Computed values

Q: What does rev-vdW-DF2 give for Al(C2H5)2Cl adsorbed on Al-terminated RuAl(100) (remark: this method missed its lab check on binding energies)?
A: The Gibbs adsorption energy within the harmonic approximation at 300 °C and 10 Pa is -0.22 eV and the Gibbs adsorption energy within the harmonic approximation at 400 °C and 10 Pa is 0.07 eV.